{"compound": "α-cristobalite SiO2(101) with 4.9 single silanols per nm²", "system": "band of the O-H stretch of weakly hydrogen-bonded OH bonded to Si (2 modes per cell) at the reacting site before the step O-HfCl3* + MeNH2 → O-HfCl2(NHMe)* + HCl (earlier: HfCl4 binds at O-H and loses Cl as HCl), 1.6 nm² cell", "method": "r²SCAN+rVV10", "remark": "such values missed their lab check in r2SCAN+rVV10; rough for a hydrogen-bonded group", "fundamental frequency in the Morse oscillator model [cm⁻¹]": 3589}